Calculated properties

a-InGaZnO₄ at a low density of 5.24 g/cm³, Zn atom (bonded to 3 O; to 4 O without the defect; 2.61 Å from the defect) at an O vacancy (charge 0; the missing O was bonded to 1 Ga and 3 Zn; nearest metals Ga at 1.6 Å, Zn at 1.7 Å, Zn at 2.5 Å, Zn at 2.6 Å and Zn at 3.7 Å)
functional: r2SCAN
remark: not checked against measurements; a learned potential made the glass; with the core hole its sign may differ
ΔEB(Zn 1s, initial state) with respect to the pristine-film Zn average: 0.82 eV
Zn 1s binding energy shift in the initial-state approximation, relative to the same atom without the defect: 0.67 eV